DFT results

PBE predicts that orthorhombic ScBN2 (Pna21, orthorhombic) has a me* of 0.99 m_e.

r2SCAN+D3(BJ)-ATM gives monoclinic Ca4GeN4 (P21/c, monoclinic) (-1.5% biaxial strain in the (010) plane) (remark: doubtful) a directionally averaged hole effective mass (harmonic mean) of 1.266 m_e.